## Pb2SeSO6, isolated sheet
GGA-PBE results
remark: doubtful: the cell and its end members may not have kept one structure
mixing enthalpy ΔH_mix with respect to PbSeO3 and PbSO3 in the same 2D structure: 1.755 meV/atom